[GGA-PBEsol] SrAg3AuSb2 (R3m): density of states within about 0.2 eV of the Fermi level = 0.177 states/eV per atom
[SCAN] Ba3HfZr2O9 (P4/mmm): electron effective mass = 0.52 electron masses
[r²SCAN] RbPb2PBr2 (P-6m2), (0001) in-plane biaxial strain of +2%: lowest optical phonon at the zone centre (negative if imaginary) = 28.25 cm⁻¹
[PBE+D3(BJ)] ordered W0.5Mo0.5Se2 (P-6m2), (0001) in-plane biaxial strain of +1%: electron effective mass = 0.52 electron masses
[DFT-LDA] Sn3SSe2 (P-3m1): density of states within about 0.2 eV of the Fermi level = 0.426 states/eV per atom
[PET-OMAD-S (machine-learned potential)] ordered Ga0.2Sc0.6Al0.2N (Cm): shear modulus (Hill average) = 133.7 GPa, Young's modulus (Hill average) = 331.2 GPa, Poisson's ratio (Hill average) = 0.239, longitudinal speed of sound in a polycrystal = 8.943 km/s, transverse speed of sound in a polycrystal = 5.238 km/s, elastic Debye temperature = 795.2 K
[DFT-LDA] ordered InP0.75Sb0.25 (Amm2): shear modulus (Hill average) = 29.22 GPa, Young's modulus (Hill average) = 75.91 GPa, Poisson's ratio (Hill average) = 0.299, Vickers hardness (empirical estimate) = 4.412 GPa, longitudinal speed of sound in a polycrystal = 4.444 km/s, transverse speed of sound in a polycrystal = 2.380 km/s
[GGA-PBEsol] ordered In0.25Ga0.75P (R3m), (0001) in-plane biaxial strain of +3%: lattice constant a = 4.036 Å, lattice constant c = 38.02 Å, density = 4.160 g/cm³, mean distance to the nearest neighbour = 2.385 Å, shortest distance from Ga to its first shell of neighbours = 2.348 Å, longest distance from Ga to its first shell of neighbours = 2.438 Å
[HSE06@PBE] BiSbSeTe2, sheet, -1.5% uniaxial strain along a shortest lattice vector: computed smallest direct gap = 1.425 eV
[GGA-PBEsol] MnFe5Ni6 (P4/mmm): volume = 11 Å³ per atom
[GGA-PBEsol] ordered Ge0.4Si0.6 (R-3m): computed band gap = 0.3 eV
[DFT-LDA] YFeO3 (R-3c), in the YCoO3 lattice: density of states within about 0.2 eV of the Fermi level = 0.612 states/eV per atom, spin polarisation near the Fermi level = -91.76 %, largest spin moment on one atom = 0.870 μB
[r²SCAN] spinel CdCr2S4: electron effective mass = 0.30 electron masses
[PET-OMat-S (machine-learned potential)] hexagonal MoSi2, (0001) in-plane biaxial strain of +1%: energy relative to the unstrained cell = 2.970 meV/atom, mean in-plane stress, positive in tension = 3.410 GPa
[rigid-ion Morse (force field)] ordered Sn0.5Ge0.25Si0.25O2 (I-4), (110) in-plane biaxial strain of +0.8%: energy relative to the unstrained cell = 0.346 meV/atom, mean in-plane stress, positive in tension = 1.211 GPa
[GGA-PBE] MoReS4, 2D slab: lattice constant a = 3.144 Å, lattice constant b = 5.564 Å, mean distance to the nearest neighbour = 2.397 Å, height between the outermost atoms = 3.265 Å
[r²SCAN] Mg2SnSiN4 (I-4), +1.6% uniaxial strain along [001]: hole mass (harmonic mean over directions) = 1.154 m_e, energy relative to the unstrained cell = 0.953 meV/atom, uniaxial stress, positive in tension = 1.625 GPa
[GGA-PBE] CdMgS2 (R3m), +1% biaxial strain in the (0001) plane: lattice constant a = 4.156 Å, lattice constant c = 19.95 Å, density = 3.353 g/cm³, mean distance to the nearest neighbour = 2.499 Å, shortest distance from Cd to its first shell of neighbours = 2.561 Å, longest distance from Cd to its first shell of neighbours = 2.571 Å
[rSCAN] MgZn2O3 (P63mc) (remark: doubtful: it includes the strain energy of another functional's geometry): energy relative to the P3m1 order with 17% unlike pairs = -1.690 meV/atom
[MACE-MPA-0+D3(BJ) (machine-learned potential)] Cd2HgZn3Se6 (P3m1): elastic constant C44 = 11.71 GPa
[r²SCAN] K6ZnSe4 (P6_3mc): lattice constant a = 10.19 Å, lattice constant c = 7.900 Å, density = 2.878 g/cm³, mean distance to the nearest neighbour = 2.942 Å, shortest distance from Se to its first shell of neighbours = 2.533 Å, longest distance from Se to its first shell of neighbours = 2.538 Å
[r²SCAN] SnPbSi4Ge6 (Pm), (010) in-plane biaxial strain of -3%: energy relative to the unstrained cell = 23.55 meV/atom, mean in-plane stress, positive in tension = -5.231 GPa
[MACE-MPA-0 (machine-learned potential)] Ag5CuSn2 (Pmm2), +0.75% strain applied along the [100] axis: energy relative to the unstrained cell = 0.172 meV/atom, uniaxial stress, positive in tension = 0.382 GPa
[PET-MAD-S 1.6 (machine-learned potential)] Pt7PdGeSi7 (Pm): volume = 15 Å³ per atom